Calculated properties

Within HSE06, monoclinic MoW₅Ir₄Ni₂ in Cm, No. 8 is found to have a calculated VBM–CBM gap of 0.00 eV.
Within PBEsol+DMFT, cubic NbMnCoGa in F4̄3m, No. 216 is found to have a largest long-lived d-shell local moment in the paramagnetic state of 0.213 μB, a maximum instantaneous local moment of a d shell of 1.842 μB and a mass enhancement factor of 1.407.
Within LAK, CaLaAl2Si2 in P-3m1 is found to have a density of states N(E) averaged over approximately E_F ± 0.4 eV of 0.381 states/eV per atom.
Within r2SCAN+rVV10+SOC, an atomically thin sheet of monoclinic HfMoSn₃Se₁₀ in Cm, No. 8 (1 layer) (remark: doubtful) is found to have a work function φ of 5.63 eV.
Within r2SCAN, Br substituting for Te in RbK2TeH in P4/mmm (1 in 8) is found to have an a-axis lattice constant of 5.395 angstrom, a lattice constant c of 5.678 angstrom and a relative variation of the volume per atom of 2.729 %.
Within r2SCAN+SOC, substitutional Na on the Ti site (Na_{Ti}) in cubic Laves phase TiCo₂ (1 in 8) is found to have a density of states N(E) averaged over approximately E_F ± 0.4 eV of 1.288 states/eV per atom.
Experimentally, Ga0.75Al0.25As (alloy, F-43m) has a band gap of 1.81 eV (film, 300 K, direct, reflectivity). Within PBEsol, Si substituting for Ga (site 2 of 2) in Ga3AlAs4 in Pmm2 (16.7% Si) is found to have a calculated largest energy gap near the Fermi level of 0.604 eV and a calculated occupied-unoccupied gap of 0.000 eV.
rhombohedral TiCoSi₄(112̄0) in R3̄m, No. 166 (3.6 Å film) was studied in SevenNet-l3i5 (machine-learned potential), where its surface energy equals 1.57 J/m^2.
A (100) slab of YZnGa₃ (about 8 Å thick) was studied in r2SCAN, where its work function φ equals 4.23 eV.
A (100) film of CdCoOS (about 11 Å thick (on the ordered crystal's own axes), with Pb for the outermost Cd) was studied in PBEsol, where its mean nearest-neighbor separation equals 2.208 angstrom, its separation of the outermost nuclei along the surface normal equals 9.958 angstrom and its distance from a substituent to the closest unsubstituted atom of the slab equals 2.713 angstrom.
monoclinic BiAs₃Se₆(010) in P2₁/m, No. 11 (7.7 Å film) was studied in EV93, where its calculated VBM–CBM gap equals 0.81 eV.
trigonal CrWCN(112̄0) in P3m1, No. 156 (8.4 Å film) was studied in optB86b-vdW, where its density of states N(E) averaged over approximately E_F ± 0.2 eV equals 0.399 states/eV per atom.